Calculated properties

We ran DFT (PBEsol) on Ag substituting for Ru in MgRu2Ge2 [I4/mmm] (1 in 10) and found that its substitutional energy is 0.81 eV.

We ran TM on a germanium atom occupying an indium lattice site in Y6RuIn2 [P31m] (1/6 substitution) (remark: doubtful: it includes the strain energy of another functional's geometry) and found that its substitutional energy is -1.05 eV.

We ran DFT (PBEsol) on a germanium atom occupying a cobalt lattice site in a sheet of CoAlCl6 (1/4 substitution) (remark: doubtful) and found that its substitutional energy is -0.01 eV.

We ran DFT (r2SCAN) on a nickel atom occupying a platinum lattice site in Mg5YPt [Cmcm] (1/6 substitution) and found that its substitutional energy is 2.16 eV.

We ran DFT (r2SCAN) on a tin atom occupying a magnesium lattice site (next to 3 Ag, 4 Au, 6 Mg and 1 Rh) in Mg4RhAu2Ag [R-3m] (1/16 substitution) (remark: doubtful) and found that its substitutional energy is 0.69 eV.

When a zirconium atom occupying a hafnium lattice site in Y2HfN3 [P-3m1] (1/4 substitution) is calculated with DFT (PBEsol), the substitutional energy is 0.01 eV.

We ran hybrid DFT (HSE06) on a phosphorus atom occupying a sulfur lattice site (next to 1 Nb and 2 Ta) in TaNb2WS8 [Pmm2] (1/16 substitution) (remark: doubtful: it includes the strain energy of another functional's geometry) and found that its substitutional energy is 2.14 eV.

We ran DFT (LDA) on Bi substituting for As (site 1 of 3) in B6PAs3Sb2 [P3m1] (1 in 12) (remark: doubtful: it includes the strain energy of another functional's geometry) and found that its substitutional energy is 2.10 eV.

We ran PET-MAD-S 1.6 (machine-learned potential) on a strontium atom occupying a rubidium lattice site in RbF2 [I4/mmm] (1/8 substitution) and found that its substitutional energy is -6.31 eV.

We ran BEEF-vdW on a tantalum atom occupying a vanadium lattice site in VMoN2 [P-6m2] (1/9 substitution) (remark: doubtful: it includes the strain energy of another functional's geometry) and found that its substitutional energy is 0.34 eV.

We ran rev-vdW-DF2 on Cl substituting for S (site 1 of 4) in W3SnS4Se4 [Pm] (1 in 8) (remark: doubtful: it includes the strain energy of another functional's geometry) and found that its substitutional energy is 1.09 eV.

When W substituting for Mo (next to 6 Se) in a sheet of NbMo2Se4Te2 (1 in 6) is calculated with r2SCAN+rVV10 (remark: doubtful: the cells may differ in a second way, such as a distortion that only some of them made, so their differences needn't come from the stated change), the substitutional energy is 0.37 eV.

When Fe substituting for Te in α-TeO2 [P41212] (1 in 16) is calculated with DFT (PBEsol), the substitutional energy is 0.81 eV.

We ran r2SCAN+D3(BJ) on a bromine atom occupying a nitrogen lattice site in pyrite-type PdN2 [Pa-3] (1/32 substitution) (remark: doubtful) and found that its substitutional energy is 2.57 eV.

We ran SevenNet-0 (machine-learned potential) on a rubidium atom occupying a potassium lattice site in KCdCO3F [P-6c2] (1/6 substitution) and found that its substitutional energy is 0.07 eV.

When an aluminum atom occupying a cobalt lattice site in CoNi3Ge2Si2 [Amm2] (1/4 substitution) is calculated with hybrid DFT (HSE06), the substitutional energy is 1.37 eV.

When an indium atom occupying an aluminum lattice site in LaAlGe [P63/mmc] (1/12 substitution) is calculated with DFT (PBEsol), the substitutional energy is 0.40 eV.

When a phosphorus atom occupying an arsenic lattice site (site 3 of 4) in In2Ga2Al3As7 [Cm] (1/14 substitution) is calculated with SCAN (remark: doubtful: it includes the strain energy of another functional's geometry), the substitutional energy is -0.18 eV.

When a molybdenum atom occupying a tungsten lattice site (site 1 of 3) in VW3N4 [Pmm2] (1/12 substitution) is calculated with DFT (r2SCAN), the substitutional energy is -0.53 eV.

We ran DFT (r2SCAN) on a magnesium atom occupying an indium lattice site in HfPd2In [P4/mmm] (biaxially strained by +1.6% in the ordered crystal's own (001) plane, 1 out of 8) (remark: doubtful: it includes the strain energy of another functional's geometry) and found that its substitutional energy is -0.21 eV.

We ran r2SCAN+SOC on an indium atom occupying a mercury lattice site (site 1 of 2) in Hg2Zn4S5Se [P3m1] (1/6 substitution) (remark: doubtful: it includes the strain energy of another functional's geometry) and found that its substitutional energy is -0.09 eV.

We ran r2SCAN+rVV10 on O substituting for S in Cu2CdGeS2Te2 [Fmm2] (1 in 8) (remark: doubtful: it includes the strain energy of another functional's geometry) and found that its substitutional energy is -0.43 eV.

When Rh substituting for Mg in wurtzite MgTe [P63mc] (1 in 18) is calculated with rMS-RPBEl (remark: doubtful: it includes the strain energy of another functional's geometry), the substitutional energy is 3.26 eV.

We ran hybrid DFT (HSE06) on a sulfur atom occupying an antimony lattice site in Na4Ag2PSb [Amm2] (1/4 substitution) (remark: doubtful: it includes the strain energy of another functional's geometry) and found that its substitutional energy is -0.13 eV.